amorphous InGaO_x (In/Ga = 1/1), O atom (bonded to 2 In and 1 Ga; 3.28 Å from the defect) at interstitial H (charge -1; as H on metal; nearest metals Ga at 1.8 Å, In at 2.0 Å, In at 2.7 Å, In at 3.1 Å and In at 3.4 Å)
functional: r2SCAN meta-GGA
remark: not checked against measurements; a learned potential made the glass; usually not the lowest form at this charge; includes a lasting rearrangement of the glass; without the cell's charged background, about 0.2 eV higher per unit of positive charge; with the core hole its sign may differ
initial-state ΔBE(O 1s) vs. the O mean in the defect-free film: 0.15 eV
O 1s BE shift (initial state only, same atom, defective minus pristine): 0.06 eV

Rh (Fm-3m), substitutional Mn on the Rh site at the 1/2⟨110⟩ edge dislocation, Burgers vector b = 1/2⟨110⟩, ξ = ⟨112⟩, glide on (111), linear defect density of 1 per 9.3 Å
functional: r2SCAN on PBEsol geometries
remark: this method missed its lab check in other metals
dislocation binding energy E$_{b}$ (E$_{b}$ > 0 means attraction): 0.14 eV

amorphous GaZnO_x (Ga/Zn = 1/2), Zn atom (neighbours O at 1.90, 1.95 and 1.99 Å; nearest metal Zn at 2.67 Å; 1.75 Å from the defect) with the most spin in its sphere at an O vacancy (charge +1; the missing O was bonded to 4 Zn; nearest metals Zn at 1.7 Å, Zn at 1.7 Å, Zn at 2.2 Å, Zn at 3.2 Å and Zn at 3.3 Å)
functional: r2SCAN meta-GGA
remark: not checked against measurements; a learned potential made the glass; the structure isn't a minimum in HSE06; the isotropic part lacks core polarization; this form is never the stable one in HSE06
zinc-67 isotropic hyperfine constant: 289 MHz
principal value of A(⁶⁷Zn) with the smallest magnitude: 274 MHz
intermediate-magnitude principal component of the zinc-67 hyperfine interaction: 278 MHz
⁶⁷Zn hyperfine coupling A$_{zz}$ (largest-magnitude principal value): 313 MHz

monoclinic HfO$_{2}$, substitutional B on the Hf site, charge +1, spin 1, about C1 symmetry, nucleus: O with 3 Hf at 2.11 to 2.24 Å and 1 O at 2.19 Å, 3.84 Å from the atom with the most spin
functional: HSE06 hybrid DFT
remark: a lower, rearranged state exists
p-orbital spin population in the atom's PAW sphere: 0.554 electrons

a free-standing (010) film of 6 cation layers cut from monoclinic (P21/c) ZrO2, 2×1 cell, bare
functional: one-shot HSE06 on r2SCAN+rVV10 orbitals and geometries
remark: not checked against measurements
specific surface energy (mean of both faces): 1.3 J/m²
energy above the bulk monoclinic (P21/c) polymorph: 361.1 meV per cation

MgO (Fm-3m), Cl on O's site, charge +1, no free-carrier scattering, 1e20 defects/cm³, 300 K, relaxation-time approximation
functional: HSE06 (partly with r2SCAN force constants) + T-matrix and Boltzmann transport
remark: the same calculation in r2SCAN missed its lab check on dopants that give free carriers; the defect's scattering is probably a little low
frequency at which the cumulative κ$_{L}$ reaches 50% of its total: 5.5 THz
phonon mean free path ℓ at which the normalised accumulated κ is 50%: 41 nm

wurtzite GaN (P63mc), Ca on Ga's site, charge -1, no free-carrier scattering, 1e20 defects/cm³, averaged over directions
functional: PBEsol (partly with r2SCAN force constants) + T-matrix and Boltzmann transport
remark: the same calculation in r2SCAN missed its lab check on dopants that give free carriers; the defect's scattering is probably a little low
lattice contribution to thermal conductivity at room temperature including boundary scattering with L$_{b}$ = 20 nm: 17.5 W/m-K
lattice contribution to thermal conductivity at room temperature including boundary scattering with L$_{b}$ = 100 nm: 41.6 W/m-K
lattice contribution to thermal conductivity at room temperature including boundary scattering with L$_{b}$ = 1000 nm: 78.8 W/m-K

AlHCl2(ads) → AlCl2(ads) + H(ads) on the Cu(111) surface
functional: rev-vdW-DF2
Al-H bond length in the transition state (breaking bond): 2.07 angstrom
magnitude of the TS imaginary frequency with the slab atoms held fixed: 359 cm-1
net QTAIM charge on the adsorbate in the transition state: 0.15 e

amorphous InGaO_x (In/Ga = 3/1), Ga atom (bonded to 4 O at 1.82 to 1.89 Å), pristine, quenched model 4
functional: r2SCAN meta-GGA
remark: such values missed their lab check; a learned potential made the glass
⁷¹Ga quadrupole coupling constant (C_Q): 19.8 MHz
asymmetry parameter η of the electric field gradient tensor: 0.51

amorphous In-Ga-Zn oxide (In:Ga:Zn = 2:1:2), O atom (bonded to 2 In, 1 Ga and 1 Zn at 1.97 to 2.25 Å), defect-free, quenched sample 2
functional: r2SCAN meta-GGA
remark: such values missed their lab check; a learned potential made the glass
oxygen-17 quadrupolar coupling C_Q: 2.66 MHz
asymmetry parameter η of the electric field gradient tensor: 0.69

a-InGaZnO$_{4}$ at a low density of 5.24 g/cm³, O atom (bonded to 2 In and 2 Zn; 3.90 Å from the defect) at interstitial H (charge +1; as a hydroxyl; nearest metals Zn at 2.5 Å, Zn at 2.5 Å, In at 2.8 Å, In at 2.8 Å and Ga at 2.9 Å)
functional: r2SCAN meta-GGA
remark: such values missed their lab check; a learned potential made the glass; includes a lasting rearrangement of the glass; the sign means little, as η is near 1
oxygen-17 quadrupolar coupling C_Q: 2.00 MHz
asymmetry parameter η of the electric field gradient tensor: 0.93

gaseous B(NMe3), name: (trimethylamine)boron
functional: ωB97M-V//ωB97X-D3(BJ)
remark: not checked against measurements
vertical IP: 5.25 eV
adiabatic ionization potential: 5.05 eV

gaseous Ru(OAc)3⁺, cation of: tris(acetato)ruthenium
functional: ωB97M-V//ωB97X-D3(BJ)
spin multiplicity of the ground state: 3

elementary step *WI → *W + *I on the Si-terminated tetragonal WSi$_{2}$(112) surface
functional: optB88-vdW//rev-vdW-DF2
remark: the same calculation in rev-vdW-DF2 missed its lab check
forward barrier E$_{a}$,fwd, referenced to the adsorbed reactant: 1.53 eV

Co 2-mer on clean Si(100) reconstructed p(2×2) with buckled dimers, lowest-energy flat-lying configuration
functional: r2SCAN+rVV10
remark: an atom lies within the surface; the flat form isn't level
minimum Co–Co distance within the cluster: 2.92 angstrom
distance to the nearest surface Si atom: 2.27 angstrom
Σq_Bader over the cluster atoms: -0.28 e
net Hirshfeld spin moment of the cluster: 2.0 μ_B
E$_{adh}$ (vs. isolated cluster at its as-adsorbed geometry, positive if bound): 6.46 eV

the reaction chain-C6* → CCCC* + C2* on Ir(211), chain-C6: a chain of bare carbon atoms
functional: harmonic transition-state theory on rev-vdW-DF2
remark: this method missed its lab check on barriers
log10 of the forward rate coefficient in s⁻¹ at 200 °C: 0.6
log10 of the forward rate coefficient in s⁻¹ at 300 °C: 2.9
log10 of the forward rate coefficient in s⁻¹ at 400 °C: 4.5
log₁₀(k_−1/s⁻¹), reverse step, per site with θ = 1 for each reacting adsorbate, T = 300 °C: -5.4